Computed values

At the r²SCAN+rVV10 level, Re2Se3Te [P3m1] (remark: doubtful: it includes the strain energy of another functional's geometry) shows an enthalpy of formation of -0.03 eV per atom.
At the DFT-PBEsol level, PdNi3Si4 [No. 6] (uniaxial strain ∥ [001]: -1%) shows an electronic density of states near the Fermi level (within about 0.2 eV) of 0.275 states/eV per atom, a strain energy of 0.566 meV per atom and a σ_uniaxial (tensile > 0) of -1.515 GPa.